DFT results

bare Co(0001) surface, surface Co atom (bonded to H and 9 Co, and to C of the adsorbate; level with the adsorbate-free surface's top heavy atom; one of 2 alike) beside intact adsorbed MgCp2, coverage 1.19 per nm² by r2SCAN ΔSCF on r2SCAN+rVV10 geometries (remark: its lab check passed, but had no case like this; partly dissociated, with a bond stretched by over 18%; its calibration, in a metal, may not carry over; at best metastable, as a reacted form is lower; about the mean of a spin-split line) => Co 2p3/2 core-level binding energy (CLBE, Fermi-level reference, aligned to one measured peak) 778.30 eV
pristine CoSi2(111) terminated by a complete Si–Co–Si triple layer, surface Co atom (bonded to 7 Si, and to In of the adsorbate; 0.6 Å below the adsorbate-free surface's top heavy atom) beside intact adsorbed InMe3, coverage 0.91 per nm² by r2SCAN ΔSCF on r2SCAN+rVV10 geometries (remark: its lab check passed, but had no case like this; its calibration, in a metal, may not carry over; at best metastable, as a reacted form is lower) => Co 2p3/2 core-level binding energy (CLBE, Fermi-level reference, aligned to one measured peak) 778.30 eV